Computed values

RPBE//rev-vdW-DF2 predicts that the surface reaction HBr_ads + O_ads → OH_ads + Br_ads on Mo(111) (remark: not checked against measurements) has a reaction energy for separately adsorbed reactants and products of -1.96 eV.

HSE06 + one-dimensional multiphonon theory predicts that a vacancy of In in zinc-blende InP (F-43m) (net spin 1 μB at charge -2 and 0 μB at charge -3) (remark: the carrier changes its orbital on the way; such values missed their lab check badly, and real capture can be far faster) has a σ_n (direct multiphonon, 300 K, q = -2) of 1.2e-17 cm², a σ_n (direct multiphonon, 150 K, q = -2) of 6.5e-18 cm², a σ_n (direct multiphonon, 450 K, q = -2) of 1.4e-17 cm², a C_n (300 K, direct multiphonon capture, defect charge q = -2 before capture) of 4.9e-10 cm³/s and a thermal activation energy of σ_n near 300 K, electron capture at q = -2 of 0.02 eV.

ωB97M-V//r2SCAN+rVV10 predicts that dicarbonyl(cyclopentadienyl)(ethyl)ruthenium adsorbed on a full inhibitor layer of acetylacetone (enol) (bound by Hacac + NH2* → C5H7O2* + NH3; 3.4 per nm²), less one molecule per cell, on amorphous Si3N4 with 4.3 NH2 and 4.3 NH per nm² (1.16 nm² cell) (remark: not checked against measurements; one patch of a glass that a learned potential made; the slab has a lower form) has an adsorption energy for molecular (undissociated) adsorption, negative if favorable of -0.93 eV.

r2SCAN+rVV10 gives monoclinic (P21/c) Hf0.25Zr0.75O2 with Ce on 6.25% of the cation sites (stress-free, one quasi-random Zr23Hf7Ce2O64 cell) an effective coordination number (ECN) of O of 3.4 and an average length of bonds to O of 2.147 Å.

ωB97M-V//ωB97X-D3(BJ) gives gaseous Fe(NO)2 (name: dinitrosyliron) (remark: not checked against measurements; spin-contaminated) an EA_vert of 1.69 eV.

transition-state theory on rev-vdW-DF2//r2SCAN+rVV10 predicts that the reaction [C2H3O2]* + HfCl4 → Cl* + [C2H3O2]HfCl3* at a full inhibitor layer of acetic acid (bound by AcOH + OH* → C2H3O2* + H2O; 5.7 per nm²), less one molecule per cell, on wurtzite CoO(0001) with 5.7 bridging OH per nm² (a model of native cobalt oxide) (A = 1.40 nm², P = 10 Pa) (remark: not checked against measurements; from a constrained structure, not a true saddle; the constraint may raise the top; this method nearly closes the oxide's gap; with estimated vibrations) has a lg(k/s⁻¹) for the reaction starting from the adsorbed state, 250 °C of -5.7.

optB88-vdW//rev-vdW-DF2 gives the reaction Al(CH3)(Cp)* → Al(Cp)* + CH3* on Al-terminated γ-TiAl(110) (remark: the same calculation in rev-vdW-DF2 missed its lab check) a transition-state energy relative to the adsorbed reactant of 0.04 eV.

scalar-relativistic r2SCAN predicts that a pair of neutral Te and Bi atoms in vacuum (lowest-lying state found, measured from the free-atom dissociation limit) (remark: not checked against measurements) has an energy relative to the separated atoms at R = 0.4 Å of 9209.3 eV, an energy relative to the separated atoms at R = 0.45 Å of 6486.5 eV, an energy relative to the separated atoms at R = 0.5 Å of 4730.1 eV, an energy relative to the separated atoms at R = 0.6 Å of 2669.1 eV, an energy relative to the separated atoms at R = 0.7 Å of 1560.7 eV and an energy relative to the separated atoms at R = 0.8 Å of 957.6 eV.